DFT-r2SCAN gives Y3Pd2Pt4In3 (P-3m1, No. 164) a D_calc of 11.49 g/cm3, a cohesive energy per atom of 5.18 eV atom⁻¹ and a total density of states (TDOS) at EF of 0.453 per eV per atom.
self-consistent phonons (a learned potential corrected by PBEsol, on DFT's structure as the potential relaxed it when warm) predicts that KBaI3 (R3c, No. 161) has an atomic volume at 300 K from SCPH with a PBEsol-corrected machine-learning potential of 51.48 Å³ per atom and a σ^A(300 K) from SCPH with the geometry optimized by a PBEsol-corrected ML potential of 0.43.
r²SCAN+rVV10 predicts that NaB2F7 (C2/c) has a calculated direct gap Eg^dir of 9.19 eV.
DFT-HSE06 gives YCu2ScTe4 (P2/m, No. 10) an E_form of -1.04 eV atom⁻¹.
DFT-r2SCAN gives YPd4In3 (Im-3m, No. 229) a spectral width of the hyperbolic region of 0.00 eV, a C* (CIE L*C*h) of 17, a L* of 75, an a* of 14, a b* color value (+ yellow, − blue) of 10 and a plasma energy (minimum over polarisation directions) of 6.55 eV.
r²SCAN+rVV10 gives K2Na3IO6 (C2/m) a D_calc of 3.72 g/cm3, an E_compound − E_competing phases of -2 meV atom⁻¹ and a cohesive energy per atom of 3.46 eV atom⁻¹.
Experiment gives SnWO4 (phase not stated) a formation enthalpy of -1163 kJ/mol (298 K). DFT-r2SCAN gives SnWO4 (P2/c, No. 13) an E_form of -1.98 eV atom⁻¹.
DFT-r2SCAN gives Li4Cd3ZnP4 (Pmn21, No. 31) a D_calc of 4.30 g/cm3, an E_compound − E_competing phases of 69 meV atom⁻¹ and a cohesive energy per atom of 2.57 eV atom⁻¹.